Crystal, Space group, Case, Method, Remark, Result
C2H5(ads) → C2H4(ads) + H(ads) on Al/Cu-terminated η2-CuAl(001) in the b < c < a axis setting, -, -, optB88-vdW//rev-vdW-DF2, not checked against measurements, "energy change of the surface reaction, each species adsorbed on its own 0.04 eV"
unpassivated germanium (100) in the p(2×2) tilted-dimer structure, -, "C atom (bonded to H and 2 C; C-C 1.36 to 1.48 Å) of intact adsorbed Pt(MeCp)Me3, coverage 0.78 per nm²", r2SCAN on r2SCAN+rVV10 geometries, "partly dissociated, with a bond stretched by over 18%; at best metastable, as a reacted form is lower; less sure, as electrons probably drifted into a level that the hole pulls down", "final-state partial charge on C from Bader analysis, including the charge of the core hole -1.21 e; gain in QTAIM electron population of the adsorbate due to the core hole (exaggerates the charge transfer) 0.31"
added oxygen atom in amorphous Mo36Si18N46, -, "in one cell, at the most stable site, with nearby atoms Si 1.62, Si 1.64, N 2.56 Å away, without zero-point energy", PBEsol on rescaled r2SCAN geometries, "not checked against measurements; a most stable site has a host atom moved to another place, and a lower one may have been missed; a learned potential made the glass", incorporation energy per atom at the most stable site (triplet O2 gas reference) -3.50 eV
CH3CH(CH2)CH3 transfer from Al(CH3CH(CH2)CH3)3Cl* to RuCl3* forming Al(CH3CH(CH2)CH3)2Cl* and Ru(CH3CH(CH2)CH3)Cl3* on Al/Ru-terminated RuAl(110), -, -, harmonic transition-state theory on RPBE//rev-vdW-DF2, -, "log10 of the forward rate constant in s⁻¹ at 200 °C, per site at unit coverages 5.5; log10 of the forward rate constant in s⁻¹ at 300 °C, per site at unit coverages 6.7; log10 of the forward rate constant in s⁻¹ at 400 °C, per site at unit coverages 7.5; log10 of the reverse rate constant in s⁻¹ at 300 °C, per site at unit coverages -5.5"
"W(CO)6/GaN(10-10), clean surface", -, "coverage 1.01 per nm², reacted: split into WC6O5 (on Ga and N) and O (on Ga), 1 C-O bond opened", HSE06-D3//r2SCAN+rVV10, not checked against measurements; other products may be lower, E_ads for reactive adsorption from the gas phase (negative if exothermic) -4.28 eV
bixbyite In2O3, Ia-3, "Al on In's site next to N on O's site, charge +2, spin 1/2, on the In site with 6 O at a mean 2.19 Å, about C1 symmetry, nucleus: Al with 4 O at 1.85 to 1.96 Å and 1 N at 1.91 Å, part of the defect, 1.91 Å from the atom with the most spin", r2SCAN on HSE06 geometries, the isotropic part lacks core polarization, isotropic hyperfine parameter a for ²⁷Al -23.0 MHz; axial part b of the aluminum-27 hyperfine interaction (A∥ = A_iso + 2b) 1.29 MHz
tetragonal HfSiO4, #141, "pair made of a silicon-on-hafnium antisite defect and aluminum at the silicon position (SiHf–AlSi), in its lowest form at each charge", HSE06 hybrid DFT, not checked against measurements, "variation in defect formation energy with Fermi level at the top of the valence band, charge state -1, isotropic volume change of -1.5% -80 meV; variation in defect formation energy with Fermi level at the top of the valence band, charge state -1, isotropic volume change of +1.5% 35 meV; change in defect formation energy at -2% biaxial strain in the (001) plane for charge state -1, with the Fermi level at the VBM -732 meV; change in defect formation energy at +2% biaxial strain in the (001) plane for charge state -1, with the Fermi level at the VBM 444 meV; change in defect formation energy at -1% strain under uniaxial stress along [100] for charge state -1, most favorable orientation, Fermi level at the VBM -188 meV; change in defect formation energy at +1% strain under uniaxial stress along [100] for charge state -1, most favorable orientation, Fermi level at the VBM 66 meV"
reaction Rh(acac)(cod)* → Rh(acac)* + cod* on Rh(111) precovered with 5.1 O per nm², -, "1.57 nm² cell, acac: acetylacetonate, cod: 1,5-cyclooctadiene", r2SCAN+rVV10//rev-vdW-DF2, "the same calculation in rev-vdW-DF2 missed its lab check on clean surfaces' barriers; the barrier may be far too high, as the path may not begin at the reactant's lowest pose; the clean surface's value is doubtful; only an estimate, as no saddle converged; the slab's lower magnetic state isn't used; it binds differently on the clean surface", difference in gas-referenced transition-state energy between the covered and clean surfaces (covered − clean) 1.28 eV
HfO2, P42/nmc, Ir on Hf's site, r2SCAN with HSE06 band edges, "spin-orbit coupling matters here, and is left out; less sure for a partly filled d or f shell; an unsure finite-size correction; the host's gap may be too narrow", transition level (7+/6+) above E_v 0.97 eV; transition level (7+/6+) below E_c 5.40 eV
hexagonal Re, #194, "in tension along [2-1-10], other stresses relaxed", r2SCAN meta-GGA, "in r2SCAN the structure is unstable, or nearly so, even before it's strained; the structure may change to another form before the highest stress", σ_true at 8.1% tensile strain 17.5 GPa; σ_true at 8.8% tensile strain 17.5 GPa; σ_true at 10% tensile strain 18.6 GPa; σ_true at 12.5% tensile strain 20.5 GPa; σ_true at 14.2% tensile strain 21.0 GPa; σ_true at 15% tensile strain 20.9 GPa
NbC, Fm-3m, "Be migration by the vacancy mechanism, on C's site, paired with a vacancy of C", optB86b-vdW on r2SCAN geometries, the same calculation in r2SCAN missed its lab check; sensitive to the numerical settings, diffusion activation energy at constant vacancy concentration 2.47 eV
a-InGaZnO (In:Ga:Zn = 10:1:1), -, "In atom (with a share of the trapped electrons; neighbours O at 2.14, 2.17, 2.19 and 2.32 Å; nearest metal Ga at 2.75 Å; 1.62 Å from the defect) at an O vacancy (charge 0; the missing O was bonded to 2 In and 1 Ga; nearest metals Ga at 1.5 Å, In at 1.6 Å, In at 2.3 Å, In at 3.2 Å and In at 3.5 Å)", r2SCAN meta-GGA, a learned potential made the glass, defect-induced increase in the s-electron population of the atom's sphere 0.12